Formula & System & Functional & Remark & Core-level N 1s binding-energy shift (relative to N bonded to 2 C and Si in gaseous SiH3(NiPr2), after adding the adsorbate-free surface's work function) [eV] \\
\hline
Mo(110), with half a layer of O in threefold hollows (2×1) & N atom (bonded to 2 C and Si) of intact adsorbed SiH3(NiPr2), coverage 0.89 per nm² & PBEsol ΔSCF on r²SCAN+rVV10 geometries & not checked against measurements; at best metastable, as a reacted form is lower; the hole is probably overscreened in this small cell & -0.27 \\